Computed values

Q: What does PBE+D3(BJ) give for CaMgCd₂Cl₈ (P2/m, No. 10) (+1.12% [010]/[100] shear strain)?
A: The calculated direct band gap is 3.817 eV.

Q: What does PBE give for Hf3TiO8 (P-4m2)?
A: The calculated direct band gap is 2.376 eV.